Computed values

| Compound | System | Method | Result |
|---|---|---|---|
| gas-phase oxidative addition Rh(MeCp) + CH4 → RhH(MeCp)(CH3) | - | ωB97X-D3(BJ) | Hirshfeld atomic charge on rhodium in reactant 1 0.23 e; reacting C-H bond distance in reactant 2 1.10 Å; C-H Mayer BO (reacting bond, reactant 2) 1.00; Hirshfeld charge at the C center of the second reactant -0.17 e |
| bimolecular gas-phase O-transfer step from Rh(CH$_2$CHCH$_2$)(CO)$_2$ + N$_2$O to RhO(CH$_2$CHCH$_2$)(CO)$_2$ + N$_2$ | - | ωB97X-D3(BJ) | Hirshfeld atomic charge on rhodium in reactant 1 0.16 e; reacting N-O bond distance in reactant 2 1.18 Å; N-O Mayer BO (reacting bond, reactant 2) 1.74; Hirshfeld atomic charge of N at the reaction center in reactant 2 0.22 e |
| the gas-phase oxidative addition RhCl(CO)2 + H2S → RhH(SH)Cl(CO)2 | - | ωB97X-D3(BJ) | Hirshfeld atomic charge on rhodium in reactant 1 0.27 e; reacting S-H bond distance in reactant 2 1.34 Å; S-H Mayer BO (reacting bond, reactant 2) 0.99; Hirshfeld charge at the S center of the second reactant -0.13 e |
| oxidative addition reaction Rh(Me-amd)(CO)$_2$(g) + HBr(g) → RhH(Me-amd)Br(CO)$_2$(g) | Me-amd: N,N'-dimethylacetamidinate | ωB97X-D3(BJ) | Hirshfeld atomic charge on rhodium in reactant 1 0.22 e; reacting Br-H bond distance in reactant 2 1.42 Å; Br-H Mayer BO (reacting bond, reactant 2) 0.99; Hirshfeld charge at the Br center of the second reactant -0.10 e |